DFT results

| crystal | system | functional | remark | result |
|---|---|---|---|---|
| gaseous ReF3 | name: rhenium trifluoride | PBE0-D3(BJ)//ωB97X-D3(BJ) | the singlet is spin-contaminated, so the true gap is probably about twice this | S–T gap E_singlet − E_triplet (without ZPVE) 0.38 eV |
| amorphous In-Ga-Zn oxide (In:Ga:Zn = 3:2:1) | O atom (bonded to 2 In, 1 Ga and 1 Zn at 1.96 to 2.19 Å), defect-free, quenched sample 2 | LAK on r2SCAN geometries | such values missed their lab check; a learned potential made the glass | C_Q(¹⁷O) 1.86 MHz |
| rock salt Al0.67Sc0.33N with La on 4.17% of the cation sites | stress-free, one quasi-random Al30Sc16La2N48 cell | HSE06 on r2SCAN+rVV10 geometries | the same calculation in r2SCAN+rVV10 missed its lab check | energy relative to the wurtzite phase 226.2 meV per formula unit |
| Mg adatom on substrate-free graphene with a nanopore of four missing atoms (one C and its three nearest neighbours) | adsorbed state, 68-atom supercell of the sheet | r2SCAN+rVV10 | - | φ on the metal-atom side 3.94 eV |